When zinc monoxide in #61 is calculated with r2SCAN meta-GGA, the formation enthalpy is -1.60 eV per atom. As measured, ZnO (P63mc) has a formation enthalpy of -348 kJ/mol (298 K).
When Sc4Co3Ag in #123 is calculated with r2SCAN meta-GGA, the V/N is 16.7 Å³/atom.
We ran r2SCAN meta-GGA on CaAuIn3 in #107 and found that its plasma frequency is 5.41 eV, its rms Fermi velocity ⟨v_F²⟩^(1/2) is 9.89 ×10⁵ m/s, its ρ0λ product is 17.3 ×10⁻¹⁶ Ω m², its lowest free-carrier plasma energy is 3.58 eV, its plasma frequency along the direction where it is highest is 6.13 eV and its figure of merit ρλ along the optimal transport axis is 13.8 ×10⁻¹⁶ Ω m².
When Y2SnTe4 in C2/m is calculated with r2SCAN+rVV10, the G is 18.3 GPa, the elastic modulus (E) is 46.9 GPa, the negative ratio of transverse to axial strain is 0.28, the mass per unit volume is 5.46 g/cc, the B is 35.2 GPa and the Ranganathan–Ostoja-Starzewski anisotropy index is 0.15.
When PdBrCl3 in P1 is calculated with r2SCAN+rVV10, the V/N is 24.9 Å³/atom.
We ran HSE06 hybrid DFT on Cs2CuScCl6 in Fm-3m and found that its computed band gap is 3.74 eV.
We ran r2SCAN+rVV10 on C11H16Cl2CuN4 in P-1 and found that its occupation n_2p per N atom is 3.3, its occupied N 2p band center relative to the valence band maximum is -5.16 eV, its occupation n_1s per H atom is 0.6, its occupied H 1s band center relative to the valence band maximum is -4.96 eV, its occupation n_3d per Cu atom is 9.3 and its occupied Cu 3d band center relative to the valence band maximum is -2.16 eV.
We ran r2SCAN meta-GGA on Zn2Ti3O8 in #186 and found that its pressure coefficient of the band gap dE_g/dP is 0.7 meV/GPa, its computed volume deformation potential of the band gap aV is -0.12 eV, its computed dE_g^dir/d ln V is -0.38 eV and its B is 156 GPa.
When Ba2ZnGe2 in C2/m is calculated with r2SCAN meta-GGA, the mean net atomic charge of Ba from Bader analysis is 1.17 e, the mean net atomic charge of Zn from Bader analysis is -0.11 e and the mean net atomic charge of Ge from Bader analysis is -1.12 e.
When Li4NiOsO6 in C2 is calculated with r2SCAN+U, the formation enthalpy is -1.79 eV per atom.
We ran r2SCAN meta-GGA on La2Rh3PtAs4 in #115 and found that its occupation n_5d per La atom is 2.2, its occupied La 5d band center relative to the Fermi level is -2.81 eV, its occupation n_4f per La atom is 0.2, its occupied La 4f band center relative to the Fermi level is -1.95 eV, its occupation n_4d per Rh atom is 8.3 and its occupied Rh 4d band center relative to the Fermi level is -2.90 eV.
We ran r2SCAN meta-GGA on Hf2FeRh in #123 and found that its formation enthalpy is -0.56 eV per atom.
We ran r2SCAN meta-GGA on Co4MnS8 in #12 and found that its C46 is -9.3 GPa.
When Ag2In2TeSe3 in #5 is calculated with r2SCAN+rVV10, the conduction-band effective mass along the bc-plane normal is 0.066 m_0, the electron m* (∥ b) is 0.074 m_0 and the effective electron mass in the c direction is 0.082 m_0.
We ran r2SCAN meta-GGA on YRuIn3 in #221 and found that its Ru–In nearest-neighbor distance is 2.85 angstrom, its shortest In–In distance is 2.98 angstrom and its Y–In nearest-neighbor distance is 3.11 angstrom.
When SrAu2Ge in #63 is calculated with r2SCAN meta-GGA, the interband part of Im ε(ω) at a photon energy of 3 eV is 15 and the interband part of Im ε(ω) at a photon energy of 5 eV is 4.9.